CuSc₂O (space group R3m), +3% biaxial strain in the (0001) plane, other dimensions held / r²SCAN / lowest optical phonon at the zone centre (negative if imaginary): 138.0 cm⁻¹
KNaCdSn (space group F-43m) / PET-OMat-S (machine-learned potential) / lowest optical phonon at the zone centre (negative if imaginary): 70.33 cm⁻¹
Li₂PbGeS₄ (space group I-42m), +2.4% uniaxial strain along [001] / GGA-PBEsol / lowest optical phonon at the zone centre (negative if imaginary): 37.12 cm⁻¹ / mean electronic relative permittivity: 7.829 / long-wavelength refractive index (mean over directions): 2.798 / birefringence (extraordinary less ordinary index): -0.001
Pd₇Cd (space group Fm-3m) / GFN1-xTB (tight binding) / lowest optical phonon at the zone centre (negative if imaginary): 68.03 cm⁻¹
MgCd₂Zn₃S₆ (space group P3m1) / r²SCAN / lowest optical phonon at the zone centre (negative if imaginary): 29.25 cm⁻¹ / mean electronic relative permittivity: 5.170 / long-wavelength refractive index (mean over directions): 2.274
Ti₃Mo₃IrCu (space group R3) / GGA-PBEsol / lowest optical phonon at the zone centre (negative if imaginary): 116.2 cm⁻¹ / resistivity from phonons at 300 K (in the basal plane): 97.88 μΩ cm / resistivity from phonons at 300 K (along c): 73.15 μΩ cm / electron-phonon coupling constant λ: 0.600 / electrons' mean free path at 300 K: 2.134 nm
B2 AuMg, +0.75% biaxial strain in the (001) plane / MACE-MPA-0 (machine-learned potential) / lowest optical phonon at the zone centre (negative if imaginary): 180.9 cm⁻¹
zinc blende cobalt mononitride, -4.5% uniaxial strain along [110] / r²SCAN / lowest optical phonon at the zone centre (negative if imaginary): 627.3 cm⁻¹
ZnGeO3 (space group Amm2) / GGA-PBEsol / lowest optical phonon at the zone centre (negative if imaginary): 43.50 cm⁻¹
CdBr3 (space group C2) / r²SCAN (remark: doubtful: it relaxed to a cell whose proportions differ from the given one's by over 8%) / lowest optical phonon at the zone centre (negative if imaginary): 31.40 cm⁻¹ / mean electronic relative permittivity: 3.541 / long-wavelength refractive index (mean over directions): 1.882
CsMg₂Cd₂As₃ (space group Pmmm) / r²SCAN / lowest optical phonon at the zone centre (negative if imaginary): 40.76 cm⁻¹ / mean lattice thermal conductivity at 300 K: 1.611 W/(m K) / mean lattice thermal conductivity at 300 K with a single isotope of each element: 1.620 W/(m K)
BaScPdCd (space group R3m) / r²SCAN / lowest optical phonon at the zone centre (negative if imaginary): 64.56 cm⁻¹
cubic perovskite calcium ferrate(IV), on the lattice of SrFeO3 / HSE / lowest optical phonon at the zone centre (negative if imaginary): 47.37 cm⁻¹
AgCu2Al2 (space group P3m1) / PET-MAD-S 1.6 (machine-learned potential) / lowest optical phonon at the zone centre (negative if imaginary): 97.19 cm⁻¹
SrPtAuIn (space group R3m) / GGA-PBEsol / lowest optical phonon at the zone centre (negative if imaginary): 63.51 cm⁻¹ / resistivity from phonons at 300 K (in the basal plane): 11.65 μΩ cm / resistivity from phonons at 300 K (along c): 48.34 μΩ cm / electron-phonon coupling constant λ: 0.441 / electrons' mean free path at 300 K: 8.707 nm
Ta₄WV (space group P4/mmm) / GGA-PBEsol / lowest optical phonon at the zone centre (negative if imaginary): 50.45 cm⁻¹ / resistivity from phonons at 300 K (in the basal plane): 14.69 μΩ cm / resistivity from phonons at 300 K (along c): 26.16 μΩ cm / electron-phonon coupling constant λ: 0.758 / electrons' mean free path at 300 K: 3.899 nm
In₄GaAlAs₆ (space group P3m1) / PET-OMAD-S+D3(BJ) (machine-learned potential) / lowest optical phonon at the zone centre (negative if imaginary): 27.90 cm⁻¹ / mean lattice thermal conductivity at 300 K: 9.893 W/(m K) / lattice thermal conductivity across the c axis at 300 K: 10.85 W/(m K) / lattice thermal conductivity along the c axis at 300 K: 7.986 W/(m K) / mean lattice thermal conductivity at 300 K with a single isotope of each element: 9.918 W/(m K)
K2Li4BiSb (space group Pmm2), -2.25% uniaxial strain along [001] / GGA-PBEsol / lowest optical phonon at the zone centre (negative if imaginary): 62.14 cm⁻¹
FeAlGe (space group P4/nmm) / GGA-PBEsol / lowest optical phonon at the zone centre (negative if imaginary): 152.0 cm⁻¹
MgGaAlSeS2Te (space group P1), -0.8% biaxial strain in the (001) plane / GGA-PBEsol / lowest optical phonon at the zone centre (negative if imaginary): 69.92 cm⁻¹ / mean electronic relative permittivity: 6.277 / long-wavelength refractive index (mean over directions): 2.505
Cs2SrMg2S4 (space group C2/m) / r2SCAN+D3(BJ)-ATM / lowest optical phonon at the zone centre (negative if imaginary): 41.09 cm⁻¹ / mean electronic relative permittivity: 3.664 / long-wavelength refractive index (mean over directions): 1.914
Al₅P₄Sb (space group R3m), on the lattice of Al5As4Sb / GGA-PBEsol / lowest optical phonon at the zone centre (negative if imaginary): 52.47 cm⁻¹
Fr5HCl4 (space group I4/m) / r²SCAN / lowest optical phonon at the zone centre (negative if imaginary): 20.94 cm⁻¹ / mean electronic relative permittivity: 2.523 / long-wavelength refractive index (mean over directions): 1.589 / birefringence (extraordinary less ordinary index): 0.000
C2GeSi9 (space group P3m1) / HSE / lowest optical phonon at the zone centre (negative if imaginary): 70.56 cm⁻¹